DFT results

| Compound | Space group | Case | Functional | Result | expt. |
|---|---|---|---|---|---|
| C4 V3 W1 | P$\bar{3}$m1, trigonal | - | GFN1-xTB (tight binding) | lowest optical phonon at the zone centre (negative if imaginary) 90.08 cm⁻¹ | - |
| As1 Ga1 P1 Tl1 | Pmm2, orthorhombic | (001)-plane biaxial strain: +0.75% | MACE-MPA-0 (machine-learned potential) | lowest optical phonon at the zone centre (negative if imaginary) 48.66 cm⁻¹ | - |
| nickel monoaluminide | P2$_{1}$3, cubic | - | DFT-PBE | lowest optical phonon at the zone centre (negative if imaginary) 154.5 cm⁻¹ | - |
| hexagonal-diamond germanium | - | (0001)-plane biaxial strain: -1% | Tersoff (force field) | lowest optical phonon at the zone centre (negative if imaginary) 113.2 cm⁻¹ | - |
| phenacite-type germanium(IV) nitride | - | P63 starting geometry | DFT-PBEsol | lowest optical phonon at the zone centre (negative if imaginary) 104.9 cm⁻¹; mean electronic relative permittivity 5.182 | - |
| TaWMoAl | F-43m | - | DFT-PBE | lowest optical phonon at the zone centre (negative if imaginary) 98.97 cm⁻¹ | - |
| TaNb5As2P4 | Imm2 | - | SevenNet-l3i5 (machine-learned potential) | lowest optical phonon at the zone centre (negative if imaginary) 57.48 cm⁻¹ | - |
| Al1 Ga2 P3 | I$\bar{4}$m2, tetragonal | (001)-plane biaxial strain: +1.5% | GFN1-xTB (tight binding) | lowest optical phonon at the zone centre (negative if imaginary) 88.11 cm⁻¹ | - |
| Ge2 Hf1 Ni1 | Pmn2$_{1}$, orthorhombic | - | SevenNet-0 (machine-learned potential) | lowest optical phonon at the zone centre (negative if imaginary) 11.76 cm⁻¹ | - |
| Al1 O3 Y1 | P3m1, trigonal | - | DFT-PBE | lowest optical phonon at the zone centre (negative if imaginary) 130.3 cm⁻¹ | - |
| paraelectric LN | - | - | DFT-PBE | lowest optical phonon at the zone centre (negative if imaginary) -212.6 cm⁻¹; mean electronic relative permittivity 6.397 | LiNbO3 (R3c): electronic permittivity 4.5 (single crystal, at 1060 nm, square of refractive index at 1.06 um) |
| Hg2STe | P3m1 | +1% uniaxial strain along [0001] | DFT-PBEsol | lowest optical phonon at the zone centre (negative if imaginary) 17.58 cm⁻¹ | - |
| Cd1 O3 Zn2 | P6$_{3}$mc, hexagonal | - | optB88-vdW | lowest optical phonon at the zone centre (negative if imaginary) 21.16 cm⁻¹ | - |
| Ge1 Si5 | Imm2, orthorhombic | - | DFT-PBE | lowest optical phonon at the zone centre (negative if imaginary) 118.5 cm⁻¹ | - |
| Sc2 Se2 Te1 | - | isolated sheet, under an in-plane biaxial strain of +2.4% | PBE+SOC | lowest optical phonon at the zone centre (negative if imaginary) 54.14 cm⁻¹ | - |
| niobium monophosphide | I4$_{1}$md, tetragonal | at 2 GPa | DFT-PBEsol | lowest optical phonon at the zone centre (negative if imaginary) 187.6 cm⁻¹ | - |
| WMoS4 | P-6m2 | -2% biaxial strain in the (0001) plane | PBE+D3(BJ) | lowest optical phonon at the zone centre (negative if imaginary) 34.51 cm⁻¹; mean electronic relative permittivity 12.06; long-wavelength refractive index (mean over directions) 3.473 | - |
| fluorite-type CoSi2 | Fm-3m | -0.5% uniaxial strain along [111] | DFT (LDA) | lowest optical phonon at the zone centre (negative if imaginary) 351.0 cm⁻¹ | - |
| NaGa4 | I4/mmm | +0.5% uniaxial strain along [001] | PET-OMat-S (machine-learned potential) | lowest optical phonon at the zone centre (negative if imaginary) 55.69 cm⁻¹ | - |
| GeSnO4 | P21/c | -0.8% biaxial strain in the (001) plane | DFT-PBE | lowest optical phonon at the zone centre (negative if imaginary) 127.3 cm⁻¹ | - |
| half-Heusler LiInSn | F-43m | - | DFT-PBE | lowest optical phonon at the zone centre (negative if imaginary) 144.2 cm⁻¹ | - |
| CuInSe2 | P-4m2 | - | PET-MAD-S 1.6 (machine-learned potential) | lowest optical phonon at the zone centre (negative if imaginary) 53.57 cm⁻¹ | - |
| Eu1 Hg1 In1 Na1 | P4/nmm, tetragonal | - | PET-OMat-S (machine-learned potential) | lowest optical phonon at the zone centre (negative if imaginary) 14.72 cm⁻¹ | - |
| GaAl5P5N | Cm | - | PET-OMat-S (machine-learned potential) | lowest optical phonon at the zone centre (negative if imaginary) 101.5 cm⁻¹ | - |